Compound	Space group	Theory	Result
NaPb2MnF11 (sodium lead manganese fluoride)	C2/m	r2SCAN+U shifted to the HSE06 gap	refractive index at 589 nm (along c) 1.94; refractive index at 589 nm (along b) 1.97; refractive index at 589 nm (perpendicular to the bc plane) 2.52
Pr6Mg23C (praseodymium magnesium carbide)	Fm-3m	r2SCAN meta-GGA	reflectance (450 nm) 71 %; reflectance (550 nm) 62 %; reflectance (633 nm) 65 %; reflectance (650 nm) 64 %
LaZn3Ga3	P21/m	r2SCAN meta-GGA	volume 18.7 Å³/atom
intermetallic Mg2NiIn2	Ibam	r2SCAN meta-GGA	mean Bader charge (Mg) 1.45 e; mean Bader charge (Ni) -1.31 e; mean Bader charge (In) -0.79 e
intermetallic MgMnCu4Zn2	P4/mmm	r2SCAN meta-GGA	shear modulus 36.5 GPa; Young's modulus 98.7 GPa; Poisson ratio 0.35; density 7.31 g/cm³; hydrostatic bulk modulus 111 GPa; universal anisotropy index 12
LaZnFeTiO6	Pc	r2SCAN+U	computed least direct gap slope with log volume 2.07 eV; log moment slope with log volume 0.00; hydrostatic bulk modulus 117 GPa
C20H18O2	P21/c	r2SCAN+rVV10	energy above hull 187 meV/atom; cohesive energy 5.13 eV/atom; density 1.33 g/cm³
ZnFeAlO4 (zinc iron aluminum oxide)	Imma	GW (G0W0@r2SCAN)	computed least direct gap 3.08 eV; computed band gap with spin-orbit coupling 3.08 eV; quasiparticle weight at valence top 0.68; quasiparticle weight at conduction bottom 0.68